Computed values

We ran PBEsol on a neutral Mo vacancy in YMo6Se8 (R-3) (30-atom cell) and found that its density of states N(E) averaged over approximately EF ± 0.4 eV is 0.353 states/eV per atom.

We ran r²SCAN+D3(BJ) on TiPtS3Te (Cm) and found that its modulus of rigidity (Hill average) is 25.10 GPa, its Hill Young's modulus EH is 62.22 GPa and its Hill-averaged Poisson ratio is 0.239.

We ran r2SCAN on the W₃Mo₄ (1 1 0) surface (C2/m, No. 12) (slab thickness = 8.6 Å) and found that its average nearest-neighbor distance ⟨dNN⟩ is 2.609 angstrom, its extent of the slab's atomic coordinates along the surface normal is 7.684 angstrom and its minimum interatomic distance is 2.533 angstrom.

When a sheet of ordered Hf₀.₂₅Zr₀.₇₅S₂ (P2/m, No. 10) (2 layers thick) is calculated with rVV10, the cleaving energy is 0.41 J/m2.

We ran r²SCAN+SOC on the neutral Sc vacancy (8-fold site) in Sc₃Ir₂Cu (P4/mmm, No. 123) (24-atom simulation cell) and found that its density of states N(E) averaged over approximately EF ± 0.4 eV is 0.475 states/eV per atom.

We ran r²SCAN+SOC on Zr substituting for W in MgWRh2 (P4/mmm) (1 in 8) and found that its density of states N(E) averaged over approximately EF ± 0.4 eV is 0.540 states/eV per atom.

When Pt substituting for Ni (site 4 of 5) in MoNi14Ge (P4/mmm) (1 in 28) is calculated with r2SCAN, the density of states N(E) averaged over approximately EF ± 0.4 eV is 0.952 states/eV per atom, the M_tot per cell is 12.21 μB and the largest single-site spin moment (m_max) is 0.944 μB.

We ran r²SCAN+SOC on a neutral In interstitial in Ag15InSn4 (P4/mmm) (40-atom cell, from the pure elements) (remark: doubtful: it includes the strain energy of another functional's geometry) and found that its defect formation enthalpy ΔHf is 2.11 eV.

When YAsS4 (P-1) is calculated with rev-vdW-DF2, the me* is 0.71 m_e.

We ran r²SCAN+D3(BJ)-ATM on the SrOs₂O₆ (112̄0) surface (P3̄1m, No. 162) (slab thickness = 10.6 Å) (remark: doubtful: the cells may differ in a second way, such as a distortion that only some of them made, so their differences needn't come from the stated change) and found that its conduction band minimum below the vacuum level is 4.56 eV.

When the Co₄Pd (101̄1) surface (R3̄m, No. 166) (slab thickness = 4.4 Å) is calculated with r2SCAN, the surface energy per unit area is 2.20 J/m2.

We ran r2SCAN on a neutral Sb-on-Bi antisite defect in Ca₄Bi₂Sb (I4̄2d, No. 122) (pure-element reservoirs, 28-atom supercell) and found that its defect formation enthalpy ΔHf is -0.36 eV.

When the (110) surface of Mn2AlSi (P4/mmm) (6.1 Å film) is calculated with r²SCAN+rVV10, the work function φ is 4.62 eV.

We ran PBEsol on ordered Ta₀.₇₅Nb₀.₂₅W₂ (P3m1, No. 156) and found that its density of states N(E) averaged over approximately EF ± 0.4 eV is 0.486 states/eV per atom.

We ran HSE06 on the Cd₃Zn₂S₂Te₃ (1 0 0) surface (Imm2, No. 44) (slab thickness = 6.4 Å) and found that its calculated energy band gap is 1.80 eV.

We ran PBEsol on a Be dopant on a Si site in Co₂AlSi₂ (P3̄m1, No. 164) (x_Be = 16.7%) and found that its density of states N(E) averaged over approximately EF ± 0.4 eV is 0.527 states/eV per atom.

We ran SCAN+rVV10 on the Ba₂AuO₂Br (112̄0) surface (R3̄m, No. 166) (slab thickness = 4.3 Å) (remark: doubtful: it includes the strain energy of another functional's geometry) and found that its surface energy per unit area is 0.54 J/m2.

When the Ta₅W₆Mo (0 0 1) surface (Immm, No. 71) (slab thickness = 6.8 Å) is calculated with HSE06, the work function φ is 4.91 eV.

When a (001) film of SrNi₂In₂ (film thickness ~10 Å, plane indexed on the ordered lattice, Al replacing the outermost In atoms) is calculated with mBEEF, the work function φ is 4.24 eV.

We ran PBEsol+DMFT on a Pb dopant on a Ti site in AlB2-type TiB₂ (P6/mmm, No. 191) (x_Pb = 25%) and found that its largest local d moment surviving at long times in the paramagnet is 0.093 μB and its instantaneous d-shell moment (maximum over sites) is 1.564 μB.

We ran r2SCAN on Ag substituting for Pd (next to 2 As) in Pd10CdGaAs2 (Pmmm) (5% Ag) (remark: doubtful: the average over energy may be far from the value at the Fermi level itself, and can even change the other way) and found that its density of states N(E) averaged over approximately EF ± 0.4 eV is 0.228 states/eV per atom.

When an Y dopant on a Sc site in ScInGe₂O₇ (C2, No. 5) (on 1 of 4 sublattice sites) is calculated with HSE06, the energy of substitution is -0.31 eV.

We ran PET-OMat-S (machine-learned potential) on CoCu₂Al (R3m, No. 160) and found that its E_form is -0.02 eV per atom.

When an Al dopant on a S site in 2H-GaS (on 1 of 16 sublattice sites) is calculated with BEEF-vdW (remark: doubtful: it includes the strain energy of another functional's geometry), the energy of substitution is 3.96 eV.